Simulation summary

U2O2Cl5 (space group Cmmm) / HSE06 / calculated smallest direct band-gap energy Eg,dir 1.34 eV
C₂₀H₂₀I₃N₄O₂Re (space group P1̄) / r2SCAN+rVV10 shifted to the HSE06 gap / calculated absorption onset energy minus bandgap 0.06 eV / threshold energy for direct absorption of 10 per micrometer 3.28 eV / direct-transition absorption coefficient α(589 nm) 0.00 per μm / ideal solar cell efficiency for a 0.5 μm thick absorber with direct absorption only 4.8 %
sodium yttrium bromide (space group P2₁/c) / r2SCAN+rVV10 / K0 21 GPa
NiHf2S4 (space group Fd-3m) / r2SCAN / ε1 at 633 nm -0.66 / ε″(633 nm) 8.3